crystal  symmetry  case  method  remark  result  experiment
Hg₂GeO₄  Fddd  -  HISS  -  calculated bandgap energy 3.24 eV  -
CuAl₂Se₃Cl  Cm  -  GGA-PBEsol  doubtful  hole effective mass m_h* harmonically averaged over directions 0.815 m_0  -
MgZnSe₂  P4̄m2  (001) plane strained biaxially by +0.75%  r²SCAN  -  E_strained − E_unstrained 0.542 meV per atom; average in-plane stress (tensile positive) 0.491 GPa  -
AlIn₃P₄  Cm  -  r²SCAN  -  mean separation ⟨d⟩ between indium and its 4 closest neighbors 2.543 Å; mean separation ⟨d⟩ between aluminum and its 4 closest neighbors 2.413 Å  -
Cu2CdSnSe3Te  Cm  -1% biaxial strain in the (010) plane  r²SCAN  -  E_strained − E_unstrained 1.538 meV per atom; average in-plane stress (tensile positive) -0.947 GPa  -
Mo₂Cr₃Fe  R3̄m  under uniaxial strain of -3% in the [112̄0] direction  OFR2  -  electronic DOS in a window of about ±0.2 eV centered on the Fermi energy 1.349 states/eV per atom; E_strained − E_unstrained 9.787 meV per atom; uniaxial tensile stress (negative in compression) -8.598 GPa  -
ZrNi₅  Cmmm  under uniaxial strain of +0.8% in the [010] direction  GGA-PBEsol  -  electronic DOS in a window of about ±0.2 eV centered on the Fermi energy 1.022 states/eV per atom; E_strained − E_unstrained 0.384 meV per atom; uniaxial tensile stress (negative in compression) 1.048 GPa  -
TaAu₃  P6̄m2  -  GGA-PBEsol  -  heat of formation -0.04 eV per atom  -
Cd8SeTe7  P-4m2  -  HSE12  -  calculated direct gap E_g,dir 1.716 eV  -
alpha-tin selenide  Pnma  under uniaxial strain of +1.6% in the [100] direction  PBEsol0  -  calculated direct gap E_g,dir 1.931 eV  unstrained SnSe (orthorhombic, Pnma): smallest direct gap = 1.2 eV (300 K)
CaMgSe₂  Cmcm  -  HSE  -  heat of formation -1.73 eV per atom  -
CdAlSbSe  R3m  -  GGA-PBEsol  -  hole effective mass m_h* harmonically averaged over directions 0.154 m_0; polycrystalline shear modulus in the Voigt-Reuss-Hill approximation 22.32 GPa; Hill Young's modulus E_H 58.56 GPa; elastic stiffness c11 85.99 GPa; elastic stiffness c12 35.68 GPa  -
Co₅Al₄Ge  P4/mmm  -  PBEsol+DMFT  -  max. long-lived d moment (PM state) 0.284 μ_B; largest instantaneous d-shell magnetic moment 1.340 μ_B; quasiparticle mass enhancement 1.484  -
RhNi₂Co₃  P4/mmm  -  HSE  doubtful: it relaxed to a cell whose proportions differ from the given one's by over 8%  average volume per atom 12.0 Å³/atom  -
Sc₃ZrAs₂  P4̄m2  -  DFT-LDA  -  heat of formation -1.05 eV per atom  -
CaYAu₂Ge₂  P3̄m1  -  PET-OMat-S (machine-learned potential)  -  average volume per atom 22.2 Å³/atom  -
Li₄ZnN₂  R3̄m  -  PET-OMat-S (machine-learned potential)  without LO-TO splitting  highest-frequency Γ mode without LO–TO splitting 696 cm⁻¹  -
TaW₃Mo₄  Pmmm  (100) plane strained biaxially by -1.5%  GGA-PBEsol  -  electronic DOS in a window of about ±0.2 eV centered on the Fermi energy 0.512 states/eV per atom; average in-plane stress (tensile positive) -9.122 GPa  -
Y2ScInN4  Cmmm  at 2 GPa  DD-RSH-CAM  -  calculated direct gap E_g,dir 2.064 eV  -
La2GeCN4F2  C2/m  -  HSE  -  hole effective mass m_h* harmonically averaged over directions 0.799 m_0  -
BiSb₃Se₆  Pm  -  HSE06+D3(BJ)  -  average volume per atom 26.2 Å³/atom  -
Ca₂CuZn₃  R3̄m  -  vdW-DF-C09  -  electronic DOS in a window of about ±0.2 eV centered on the Fermi energy 0.531 states/eV per atom  -
TaHfVN₃  P6̄  -  GGA-PBEsol  without LO-TO splitting  highest-frequency Γ mode without LO–TO splitting 714 cm⁻¹  -
HgGeS  P3m1  (0001) plane strained biaxially by -2.4%  DFT-LDA  -  electronic DOS in a window of about ±0.2 eV centered on the Fermi energy 0.074 states/eV per atom; E_strained − E_unstrained 2.803 meV per atom; average in-plane stress (tensile positive) -0.887 GPa  -